Simulation summary

ScNaRbCsF6 (space group #131)
functional: rev-vdW-DF2
energy relative to the F-43m order: -1.375 meV/atom

BiZrBaNaO6 (space group #129)
functional: PBE
energy relative to the F-43m order: -3.794 meV/atom